First-principles data

rhombohedral scandium zirconium fluoride (ScZr3F15) (No. 167), for T = 300 K | r2SCAN meta-GGA | κL along a in a single 100 nm grain 2.5 W m-1 K-1 | grain-interior phonon thermal conductivity parallel to b at 100 nm grain size 2.5 W m-1 K-1 | phonon thermal conductivity in the c direction inside one 100 nm grain 3.5 W m-1 K-1
orthorhombic La3NS3 (No. 62), for T = 600 K | r2SCAN meta-GGA | κL along a in a single 100 nm grain 0.65 W m-1 K-1 | grain-interior phonon thermal conductivity parallel to b at 100 nm grain size 1.6 W m-1 K-1 | phonon thermal conductivity in the c direction inside one 100 nm grain 0.70 W m-1 K-1
rhombohedral cobalt orthogermanate (Co2GeO4) (No. 166), for T = 300 K | r2SCAN+U | κL along a in a single 100 nm grain 11 W m-1 K-1 | grain-interior phonon thermal conductivity parallel to b at 100 nm grain size 11 W m-1 K-1 | phonon thermal conductivity in the c direction inside one 100 nm grain 12 W m-1 K-1
InP3O9 (Cc), at 300 K | r2SCAN meta-GGA | κL along a in a single 100 nm grain 1.4 W m-1 K-1 | grain-interior phonon thermal conductivity parallel to b at 100 nm grain size 1.4 W m-1 K-1 | phonon thermal conductivity in the c direction inside one 100 nm grain 1.5 W m-1 K-1
orthorhombic yttrium zirconium sulfide (Y2ZrS5) (No. 62), for T = 600 K | r2SCAN meta-GGA | κL along a in a single 100 nm grain 1.2 W m-1 K-1 | grain-interior phonon thermal conductivity parallel to b at 100 nm grain size 1.6 W m-1 K-1 | phonon thermal conductivity in the c direction inside one 100 nm grain 1.6 W m-1 K-1
orthorhombic barium platinum sulfide (Ba3PtS2) (No. 71), for T = 600 K | r2SCAN+rVV10 | κL along a in a single 100 nm grain 1.2 W m-1 K-1 | grain-interior phonon thermal conductivity parallel to b at 100 nm grain size 1.5 W m-1 K-1 | phonon thermal conductivity in the c direction inside one 100 nm grain 1.1 W m-1 K-1
FePtSbO6 (P-31c), at 300 K | r2SCAN+U | κL along a in a single 100 nm grain 9.2 W m-1 K-1 | grain-interior phonon thermal conductivity parallel to b at 100 nm grain size 9.2 W m-1 K-1 | phonon thermal conductivity in the c direction inside one 100 nm grain 6.7 W m-1 K-1
orthorhombic iron disulfide, for T = 600 K | r2SCAN meta-GGA | κL along a in a single 100 nm grain 17 W m-1 K-1 | grain-interior phonon thermal conductivity parallel to b at 100 nm grain size 18 W m-1 K-1 | phonon thermal conductivity in the c direction inside one 100 nm grain 26 W m-1 K-1
CoPt3O8 (R-3m), at 600 K | r2SCAN+rVV10 | κL along a in a single 100 nm grain 30 W m-1 K-1 | grain-interior phonon thermal conductivity parallel to b at 100 nm grain size 30 W m-1 K-1 | phonon thermal conductivity in the c direction inside one 100 nm grain 1.4 W m-1 K-1
rhombohedral Sr6YAlB6O18 (No. 148), for T = 300 K | r2SCAN meta-GGA | κL along a in a single 100 nm grain 1.9 W m-1 K-1 | grain-interior phonon thermal conductivity parallel to b at 100 nm grain size 1.9 W m-1 K-1 | phonon thermal conductivity in the c direction inside one 100 nm grain 2.0 W m-1 K-1
monoclinic nickel manganese iron sulfide (NiMnFeS3) (No. 11), for T = 300 K | r2SCAN+rVV10 (remark: metallic, and in good metals electrons carry most of the heat; the lattice part leaves out scattering by electrons, so may be too high) | κL along a in a single 100 nm grain 1.4 W m-1 K-1 | grain-interior phonon thermal conductivity parallel to b at 100 nm grain size 3.0 W m-1 K-1 | phonon thermal conductivity in the c direction inside one 100 nm grain 2.0 W m-1 K-1
orthorhombic barium thiosilicate (Ba2SiS4) (No. 62), for T = 300 K | r2SCAN+rVV10 | κL along a in a single 100 nm grain 0.50 W m-1 K-1 | grain-interior phonon thermal conductivity parallel to b at 100 nm grain size 0.57 W m-1 K-1 | phonon thermal conductivity in the c direction inside one 100 nm grain 0.37 W m-1 K-1
monoclinic barium chromium oxide (Ba2CrO4) (No. 14), for T = 300 K | r2SCAN+U | κL along a in a single 100 nm grain 0.79 W m-1 K-1 | grain-interior phonon thermal conductivity parallel to b at 100 nm grain size 1.1 W m-1 K-1 | phonon thermal conductivity in the c direction inside one 100 nm grain 0.72 W m-1 K-1
rhombohedral sodium indium sulfide (NaInS2) (No. 166), for T = 300 K | r2SCAN meta-GGA | κL along a in a single 100 nm grain 2.7 W m-1 K-1 | grain-interior phonon thermal conductivity parallel to b at 100 nm grain size 2.7 W m-1 K-1 | phonon thermal conductivity in the c direction inside one 100 nm grain 1.1 W m-1 K-1
monoclinic BaAsS3 (No. 14), for T = 300 K | r2SCAN+rVV10 | κL along a in a single 100 nm grain 0.75 W m-1 K-1 | grain-interior phonon thermal conductivity parallel to b at 100 nm grain size 0.78 W m-1 K-1 | phonon thermal conductivity in the c direction inside one 100 nm grain 1.1 W m-1 K-1
rhombohedral rubidium lanthanum selenide (RbLaSe2) (No. 166), for T = 300 K | r2SCAN+rVV10 | κL along a in a single 100 nm grain 3.0 W m-1 K-1 | grain-interior phonon thermal conductivity parallel to b at 100 nm grain size 3.0 W m-1 K-1 | phonon thermal conductivity in the c direction inside one 100 nm grain 1.4 W m-1 K-1
weberite-type TaHo3O7, for T = 300 K | r2SCAN meta-GGA | κL along a in a single 100 nm grain 1.6 W m-1 K-1 | grain-interior phonon thermal conductivity parallel to b at 100 nm grain size 1.9 W m-1 K-1 | phonon thermal conductivity in the c direction inside one 100 nm grain 2.4 W m-1 K-1
orthorhombic ErCsSiS4 (No. 19), for T = 600 K | r2SCAN+rVV10 | κL along a in a single 100 nm grain 0.55 W m-1 K-1 | grain-interior phonon thermal conductivity parallel to b at 100 nm grain size 0.74 W m-1 K-1 | phonon thermal conductivity in the c direction inside one 100 nm grain 0.27 W m-1 K-1
tetragonal CuSr2O2I2 (No. 139), for T = 600 K | r2SCAN+rVV10 | κL along a in a single 100 nm grain 1.9 W m-1 K-1 | grain-interior phonon thermal conductivity parallel to b at 100 nm grain size 1.9 W m-1 K-1 | phonon thermal conductivity in the c direction inside one 100 nm grain 0.26 W m-1 K-1
monoclinic TiAgTeO6 (No. 15), for T = 300 K | r2SCAN meta-GGA | κL along a in a single 100 nm grain 5.9 W m-1 K-1 | grain-interior phonon thermal conductivity parallel to b at 100 nm grain size 4.7 W m-1 K-1 | phonon thermal conductivity in the c direction inside one 100 nm grain 2.6 W m-1 K-1
rhombohedral sodium terbium sulfide (NaTbS2) (No. 166), for T = 300 K | r2SCAN meta-GGA | κL along a in a single 100 nm grain 3.9 W m-1 K-1 | grain-interior phonon thermal conductivity parallel to b at 100 nm grain size 3.9 W m-1 K-1 | phonon thermal conductivity in the c direction inside one 100 nm grain 1.1 W m-1 K-1
demicheleite-(Br) (BiSBr) (Pnma), at 300 K | r2SCAN+rVV10 | κL along a in a single 100 nm grain 0.45 W m-1 K-1 | grain-interior phonon thermal conductivity parallel to b at 100 nm grain size 1.9 W m-1 K-1 | phonon thermal conductivity in the c direction inside one 100 nm grain 0.49 W m-1 K-1
rhombohedral cesium calcium magnesium fluoride (Cs4CaMg3F12) (No. 166), for T = 600 K | r2SCAN meta-GGA | κL along a in a single 100 nm grain 0.87 W m-1 K-1 | grain-interior phonon thermal conductivity parallel to b at 100 nm grain size 0.87 W m-1 K-1 | phonon thermal conductivity in the c direction inside one 100 nm grain 1.3 W m-1 K-1
orthorhombic ordered Sn0.5Ge0.5S (No. 26), for T = 300 K | r2SCAN+rVV10 | κL along a in a single 100 nm grain 3.6 W m-1 K-1 | grain-interior phonon thermal conductivity parallel to b at 100 nm grain size 1.3 W m-1 K-1 | phonon thermal conductivity in the c direction inside one 100 nm grain 1.0 W m-1 K-1